First-principles data

We ran DFT (PBEsol) on Al₄As₃GaN₂ (R3m) and found that its heat of formation is -0.33 eV atom⁻¹.
When InMgSc₂ (Fm3̄m) is calculated with HSE06 hybrid DFT, the heat of formation is -0.35 eV atom⁻¹.
When C40 Si₂V (P6₂22) (+1% (112̄0) biaxial strain) is calculated with DFT (PBEsol), the electronic density of states near the Fermi level (within about 0.2 eV) is 0.602 states/eV per atom, the strain energy Es is 3.730 meV/atom and the average of the two in-plane principal stresses (tension taken as positive) is 4.616 GPa.
We ran DFT-LDA on Pt₃Zn (I4/mmm) and found that its heat of formation is -0.26 eV atom⁻¹.
We ran r2SCAN meta-GGA on B₄MoNbV₂ (Amm2) and found that its cell volume per atom is 9.9 Å³ per atom.
When ordered Cs₀.₅Rb₀.₅AuO₂ (Amm2) (at a pressure of 3 GPa) is calculated with r2SCAN meta-GGA, the min. optical phonon freq. at Γ (imag. as negative) is 41.56 cm⁻¹.
When TiVW (P3m1) is calculated with r2SCAN meta-GGA, the cell volume per atom is 15.2 Å³ per atom.
When CsScS2 (P-3m1) is calculated with DFT-LDA, the G_Hill is 31.93 GPa, the Young's modulus E in the Hill approximation is 81.26 GPa, the elastic stiffness coefficient c11 is 98.86 GPa, the elastic stiffness coefficient c12 is 34.85 GPa and the elastic stiffness coefficient c13 is 33.09 GPa.